{"compound": "bare, unpassivated (1̄11) surface of the monoclinic polymorph of HfO₂", "system": "Br atom (bonded to Hf of the surface) of reacted HBr (split into Br (on Hf) and H (on O)), surface concentration Γ = 0.76 nm⁻²", "method": "PBEsol ΔSCF on r²SCAN+rVV10 geometries", "remark": "not checked against measurements; other products may be lower", "Br 3d5/2 binding energy shift relative to Br bonded to H in gas-phase HBr [eV]": -3.58}
{"compound": "aqueous cleavage of the Si-H bond of SiH(SiH3)2-H (a cluster model of silicon) by HF with H3O⁺", "system": "3 additional explicit water molecules, 1 M preassociated etchant, direct pathway without adduct formation", "method": "ωB97M-V/C-PCM//B3LYP-D4", "remark": "this method missed its lab check; the change with temperature is unreliable", "per-bond log10 TST rate (rate in s⁻¹) for 1 M preassociated etchant at T = 80 °C": -5.1}
{"compound": "TiO₂ crystallized in the anatase phase", "system": "(001)-oriented film under -2% biaxial strain, space group I41/amd, axes of the ideal anatase cell with a ≤ b", "method": "DFT (LDA)", "remark": "the same calculation in PBEsol on the r2SCAN+rVV10 structure missed its lab check", "optical relative permittivity parallel to a": 6.82, "optical dielectric constant along the b axis": 6.82, "optical permittivity ε∞ along c": 6.15}
{"compound": "the gas-phase ligand exchange Rh(MeCp)(chd) + AlH3 → RhH(chd) + AlH2(MeCp)", "system": "chd: 1,3-cyclohexadiene", "method": "PW6B95-D3(BJ)//ωB97X-D3(BJ)", "remark": "not checked against measurements", "heat of reaction ΔH at 298 K [kJ mol⁻¹]": 142.4}
{"compound": "substitutional chlorine impurity (Cl_O) in an amorphous oxide of In and Zn in the atomic ratio 1:2", "system": "O site, first shell in the undefected cell: 2 Zn at 1.95, 2.03 Å + 2 In at 2.12, 2.51 Å", "method": "HSE06 (relaxed in HSE06)", "remark": "a learned potential made the glass; not checked against measurements; one site in one model", "O-vacancy filling reaction energy vs. ½Cl₂ (q_empty = 0, q_filled = +1, EF at CBM, favorable below zero) [eV]": -2.26, "O-vacancy filling reaction energy vs. ½Cl₂ (q_empty = +2, q_filled = +1, EF at CBM, favorable below zero) [eV]": -1.97}
{"compound": "Ti-terminated rock-salt TiN(111) / bcc W(110) junction", "system": "stack given from the bottom up, 9/10 in-plane cell matching, maximum strain 0.9%, parallel close-packed rows", "method": "PBEsol with spin–orbit coupling + Landauer transport", "remark": "the same calculation in r2SCAN missed its lab check on sharp joins of pure metals; an idealized interface", "resistance-area product [fΩ m²]": 1.89, "mode-averaged reflection probability of electrons injected from the bottom TiN electrode [%]": 74.2, "mean electron reflectivity seen from the upper W [%]": 54.7, "Landauer–Büttiker conductance per unit area [×10¹⁵ S/m²]": 0.3405}
{"compound": "gas-phase reaction Ba(acac)2 → Ba(acac) + acac", "system": "acac: acetylacetonato", "method": "a collision-limit estimate on PBE0-D3(BJ)", "remark": "not checked against measurements", "log10(k∞,max/s⁻¹) at 200 °C": -31.1, "log10(k∞,max/s⁻¹) at 300 °C": -22.1, "log10(k∞,max/s⁻¹) at 400 °C": -15.8}
{"compound": "self-trapped holes (a peroxide at charge +2) in amorphous In-Zn oxide (In:Zn = 2:1)", "system": "on atoms within a few Å of an O site at the top of the valence band, originally bonded to In at 2.02 Å, In at 2.03 Å, Zn at 2.34 Å", "method": "DFT-r2SCAN", "remark": "a learned potential made the glass; not checked against measurements, and a related check on crystals missed; one site in one model; includes a lasting rearrangement of the glass; the holes would rather be in the valence band", "(2+/0) charge transition level below the CBM [eV]": 0.96, "(2+/0) charge transition level above the VBM [eV]": -0.17}